| Formula | Symmetry | Case | experimental value | Method | Result |
|---|---|---|---|---|---|
| AgLiCl2 | P4/mmm | - | - | hybrid DFT (HSE06) | calculated VBM–CBM gap 2.88 eV |
| L10 HgZr | - | - | - | PBEsol with the coupling to phonons | electronic specific heat coefficient γ 6.67 mJ/(mol K²) |
| calcium monohydride (CaH) | P4/nmm | - | - | linear response in r2SCAN | dimensionless e-ph coupling constant 0.17 |
| Hg3GeF6 | R-3 | - | - | rev-vdW-DF2 | volume 17.3 Å³ per atom |
| SrSb2SeF | I4/mmm | - | - | DFT (r2SCAN) | width of the transparency window above the lowest plasmon 0.00 eV; hyperbolic bandwidth 1.45 eV; C* 12; lightness index L* 83; redness (a*) -1; b* 12 |
| MnLi2Br4 | Cmmm | - | - | r2SCAN+U | ρ_calc 3.85 g/cm³; E_hull (compound itself excluded from the hull) 3 meV per atom |
| PaYPoO6 | C2/m | - | - | DFT (r2SCAN) | volume 13.0 Å³ per atom |
| Ta4TiC5 | I4/m | - | - | PET-OMAD, Reuss's bound at 300 K, on a structure that the potential relaxed and DFT didn't | bulk modulus in the Reuss approximation at room temperature computed with a machine-learned force field 285.1 GPa |
| CrBaSe2 | Cmcm | - | - | DFT (r2SCAN) | electron DOS mass 1.18 m_0; m*_e along the lightest axis 0.69 m_0; largest principal value of the conduction-band effective mass tensor 0.87 m_0; interband spacing to the next-higher band at the electron band edge 0.54 eV; DOS effective mass m_d* for holes 8.87 m_0; minimum eigenvalue of the hole effective-mass tensor 1.25 m_0 |
| SnNb2O6 | R3 | - | - | r2SCAN with independent particles and HSE06's gap, at 589 nm | birefringence at 589 nm (if below the direct band gap) 0.055; sub-direct-gap refractive index n(589 nm) 2.38 |
| Sn2Tc5ReAs12 | Fmm2 | - | - | r2SCAN+rVV10 | volume 17.1 Å³ per atom |
| ZrTe4 | P4/mcc | - | - | isotropic Eliashberg theory in PBEsol | superconducting T_c within the isotropic approximation to Eliashberg theory 0.0 K |
| Bi8La7Ba | Pmmm | - | - | r2SCAN+rVV10 | E_form -1.24 eV/atom |
| K3Na3NO2Br5 | Cm | - | - | DFT (r2SCAN) | ω_max(Γ) without LO-TO splitting 1355 cm⁻¹; frequency ω of the phonon with the highest infrared intensity 1282 cm⁻¹; ratio of strongest-line to total infrared intensity (I_max/I_tot) 49 %; integrated molar absorption coefficient of the strongest IR line 1072 km/mol per formula unit; volume-normalised total infrared band strength 5.85 km/mol per Å³ |
| W4PrNa5O16 | I41/a | - | - | DFT (r2SCAN) | ρ_calc 5.54 g/cm³; E_hull (compound itself excluded from the hull) 21 meV per atom |
| SnZnK2As2 | P3m1 | - | - | DFT (r2SCAN) | E_form -0.54 eV/atom |
| NaAuTe | Cmcm | - | - | r2SCAN, of the electrons alone, at long wavelengths | refractive index n 2.509; double refraction 0.580 |
| ZrHCl | R-3m | - | - | r2SCAN+rVV10, for the best-conducting or the mean polarisation | first plasmon energy E_p (best-conducting or mean polarisation) 4.30 eV |
| titanium aluminum carbide 312 (Ti3AlC2) | P63/mmc | - | - | DFT (r2SCAN) | volume 12.7 Å³ per atom |
| CdS | P63/mmc | - | CdS (α (hexagonal), P63mc): formation enthalpy = -162 kJ/mol (298 K) | HSE06+D3 | E_form -0.67 eV/atom |
| PtLi2Sb | F-43m | element: Sb | - | PBEsol, harmonic | minimum PBEsol ω_opt at Γ (< 0 if imaginary) 122 cm⁻¹; GGA-PBEsol frequency of the top Gamma-point phonon excluding the LO shift 371 cm⁻¹; minimum phonon wavenumber over wave vectors that double the unit cell (DFT-PBEsol, negative when imaginary) 37 cm⁻¹; most negative phonon frequency (PBEsol, 0 if no imaginary modes) 0 cm⁻¹; upper edge of the PBEsol phonon spectrum 392 cm⁻¹; PBEsol mean phonon frequency ⟨ω⟩ 213 cm⁻¹ |
| LuCa2Na2SbF12 | P3 | ISPIN = 1 | - | DFT (r2SCAN) | E_form -3.60 eV/atom |
| Ga19Na6N18 | P3m1 | - | - | r2SCAN, for the best-conducting or the mean polarisation | first plasmon energy E_p (best-conducting or mean polarisation) 2.00 eV |
| AgNaAs2Te4 | R-3m | - | - | r2SCAN+rVV10 | min. optical phonon freq. (Γ point) -34 cm⁻¹; highest phonon frequency at Γ with the non-analytical term correction 193 cm⁻¹ |